the gas-phase oxidative addition CuCp + NH3 → CuH(NH2)Cp | PW6B95-D3(BJ)//ωB97X-D3(BJ) (remark: the same calculation in ωB97M-V missed its lab check on transition metals' reaction enthalpies; a species has a lower, rearranged form; a species is a high-lying triplet, not what would really form) | enthalpy of reaction at 298 K 161.5 kJ/mol
gas-phase reaction SiCl3OCH(CH2N(CH3)2)(CH3) → CH3CHCHN(CH3)CH3 + SiCl3OH | ωB97M(2)//PBE0-D3(BJ) (remark: not checked against measurements) | reaction enthalpy at 298 K 54.7 kJ/mol